Calculated properties

Mo(C2H4)Cl4(ads) → MoCl4(ads) + C2H4(ads) on Mo(110) was studied in rev-vdW-DF2 (remark: this method missed its lab check; no saddle was found on the path), where its ΔE_max of the proposed path vs. adsorbed reactant equals 0.72 eV.

the reaction Mo((CH3)3CN)(N(CH3)2)* → Mo((CH3)3CN)* + N(CH3)2* on Si-terminated hexagonal MoSi2(10-11) was studied in r2SCAN+rVV10//rev-vdW-DF2 (remark: the same calculation in rev-vdW-DF2 missed its lab check; the surface itself rearranges; no saddle, and the path may rise further), where its ΔE_max of the proposed path vs. adsorbed reactant equals 0.96 eV.